- CaPd2P2 (space group I4/mmm, tetragonal): vdW-DF-cx average DOS within approximately ±0.4 eV of the Fermi level 0.381 states/eV per atom
- NbWO4 (space group Cmmm, orthorhombic): LDA average DOS within approximately ±0.2 eV of the Fermi level 0.495 states/eV per atom